Simulation summary

## GaN in the NaCl (B1) structure containing 16.7% beryllium and 16.7% titanium on the metal sites, relaxed lattice parameters and positions (zero stress), one Ga32Be8Ti8N48 SQS, no configurational averaging
LDA results
remark: not checked against measurements
lattice constant a: 4.169 Å